Calculated properties

W(110) on La-ended La2SiO5(010) (X1 oxyorthosilicate structure)
functional: r²SCAN+rVV10
spacing: 2.22 Å

V(110) on a matlockite-structured LaOBr(001) substrate
functional: r²SCAN+rVV10
spacing: 2.15 Å

Sn(100) on a wolframite-structured MgWO<sub>4</sub>(010) substrate
functional: r²SCAN+rVV10
spacing: 2.94 Å

K(110) on a ZrO<sub>2</sub>(111) (baddeleyite type) substrate
functional: r²SCAN+rVV10
spacing: 2.04 Å

Pd(001) on a β-NaFeO2-structured LiGaO<sub>2</sub>(010) substrate
functional: r²SCAN+rVV10
spacing: 1.92 Å

TiN(001) on a TiO<sub>2</sub>(001) (anatase type) substrate
functional: r²SCAN+rVV10
spacing: 1.86 Å

Pd(001) on a Ti-terminated tetragonal perovskite-structured PbTiO<sub>3</sub>(100) substrate
functional: r²SCAN+rVV10
spacing: 2.07 Å

Au(111) on Sr-ended SrSnO3(010) (orthorhombic perovskite structure)
functional: r²SCAN+rVV10
spacing: 2.76 Å

Pt(111) on a BaO-terminated cubic perovskite-structured BaSnO<sub>3</sub>(001) substrate
functional: r²SCAN+rVV10
spacing: 2.51 Å

Ni(111) on an olivine-structured BeAl<sub>2</sub>O<sub>4</sub>(101) substrate
functional: r²SCAN+rVV10
spacing: 1.44 Å

Sb(0001) on ZrSiO4(101) (zircon structure)
functional: r²SCAN+rVV10
spacing: 2.83 Å

Ni(111) on WO3(010) (monoclinic tungsten trioxide structure)
functional: r²SCAN+rVV10
spacing: 1.33 Å